Computed values

intermediate in the aqueous oxidation of the Si-H bond of Si(SiH3)(OH)2-H (a cluster model of silicon) by H2O2 with HF, 3 further explicit waters, etchant at 1 mol/L, its parts already together, multistep oxidation; at this point: adduct by ωB97M-V/SMD//B3LYP-D4 → Si-H Wiberg bond order (bond to the leaving group) 0.85, net atomic charge of the silicon centre from intrinsic atomic orbitals 1.24 e, net atomic charge of the leaving H from IAO population analysis -0.22 e
first transition state in the aqueous cleavage of the Si-H bond of SiH(SiH3)2-H (a cluster model of silicon) by HF, 2 further explicit waters, etchant at 1 mol/L, associative path; at this point: Si-F forms and 2 H transfers by ωB97M-V/SMD//B3LYP-D4 → Si-H Wiberg bond order (bond to the leaving group) 0.91, net atomic charge of the silicon centre from intrinsic atomic orbitals 0.57 e, net atomic charge of the leaving H from IAO population analysis -0.17 e, Si-F Wiberg bond order (forming bond) 0.34